First-principles data

MACE-MPA-0 (machine-learned potential) gives MoW2N3 (space group I4/mmm) a B0 of 398 GPa.
GGA-PBE predicts that ZrTi3Si2Ge2 (space group Pmm2) has a DOS within ~0.2 eV of EF of 0.497 states/eV per atom.
GGA-PBE predicts that CsPbClI2 (space group Pmmm) (at 3 GPa) has a mean atomic volume of 39.4 Å³ per atom.
GGA-PBE gives WNbSe5 (space group Pmn21) (at a pressure of 2.5 GPa) a mean atomic volume of 29.5 Å³ per atom.
GGA-PBEsol gives Sn3ZrO8 (space group P2) a mean atomic volume of 12.1 Å³ per atom.
GGA-PBEsol predicts that MoWTa2P4 (space group Pmm2) has a mean atomic volume of 14.8 Å³ per atom.
GGA-PBE predicts that Pt2Co3Mn3 (space group P4mm) (-2.4% [110] uniaxial strain) (remark: not the ground state) has a calculated VBM–CBM gap of 0.00 eV.
PBE+D3(BJ) gives Zr4LiN4Cl4 (space group R-3m) (biaxial ε∥ = +1.5%, (0001) plane) a strain perpendicular to the (0001) plane of -1.054 %.
HSE06@PBE predicts that Sr4Cl5F3 (space group P-43m) (at the lattice parameters of Ca4Cl5F3) has a calculated VBM–CBM gap of 6.92 eV.
PET-MAD-S 1.6 (machine-learned potential) gives ZnHgTe2 (space group R3m) (biaxial ε∥ = -1.2%, (0001) plane) a minimum optical phonon frequency ω_min at the Γ point (imaginary modes negative) of 31.00 cm⁻¹.
DFT-LDA predicts that Si3Ge5 (space group P-43m) (biaxial ε∥ = +1%, (001) plane) has a calculated VBM–CBM gap of 0.33 eV.
GGA-PBE predicts that CdSc2O4 (space group Fd-3m) (remark: doubtful) has a directionally averaged hole effective mass (harmonic mean) of 0.888 m₀.
r²SCAN gives NbMoCN (space group Pm) (at the lattice parameters of TaNbCN) an average nearest-neighbor distance of 2.001 Å and a mean bond length between the Mo site and its 4 nearest neighbours of 2.064 Å.
GGA-PBEsol predicts that B20 CrSi (+1.5% [111] uniaxial strain, lateral dimensions fixed) has a DOS within ~0.2 eV of EF of 1.075 states/eV per atom, a strain energy per atom of 3.105 meV per atom and an axial stress under uniaxial loading (tensile positive) of 5.696 GPa.
r²SCAN predicts that V2K2O5F2 (space group C2/c) has a net spin moment of 0.00 μ_B/atom.
MACE-MPA-0 (machine-learned potential) predicts that MnCo4Fe5 (space group P4/mmm) has a B0 of 179 GPa.
AM05 predicts that Al4PAs3 (space group Cm) (remark: doubtful) has an electron effective mass of 0.32 m₀.
GGA-PBEsol predicts that an ultrathin sheet of Sn5ZnO6 has an average nearest-neighbor distance of 2.118 Å, a distance between the outermost atomic planes of 2.488 Å, an a of 4.006 Å, a b lattice parameter of 10.80 Å and a mean bond length between the Zn site and its 4 nearest neighbours of 1.994 Å.
GGA-PBEsol gives rutile VO2 (space group P42/mnm) (+2% [001] uniaxial strain, lateral dimensions fixed) an average nearest-neighbor distance of 1.928 Å, a shortest O–X distance (X in the first shell) of 1.928 Å and a longest O–X distance (X = first-shell neighbor) of 1.934 Å.
GGA-PBE gives PdAuSn6Bi2 (space group C2) a DOS within ~0.2 eV of EF of 0.433 states/eV per atom.
HSE06@PBE gives Mg2SiO4 (space group C2/m) (at a pressure of 7.5 GPa) a calculated VBM–CBM gap of 6.84 eV. When Mg2SiO4 (forsterite, Pnma) at ambient pressure is measured, the band gap is 8.4 eV (single crystal).
AM05 gives ZrSi (space group Cmmm) a DOS within ~0.2 eV of EF of 0.486 states/eV per atom and a Fermi velocity averaged over the Fermi surface of 4.335 10⁵ m/s.
r²SCAN gives ScAlO3 (space group P3m1) (at a pressure of 4.5 GPa) a ρ_calc of 3.735 g cm⁻³, an average nearest-neighbor distance of 1.874 Å and a mean bond length between the Al site and its 8 nearest neighbours of 2.433 Å. As measured, ScAlO3 (perovskite, Pnma) at ambient pressure has a density of 4.28 g/cm³.
r²SCAN gives Zr3HfN4 (space group Cmmm) a DOS within ~0.2 eV of EF of 0.321 states/eV per atom.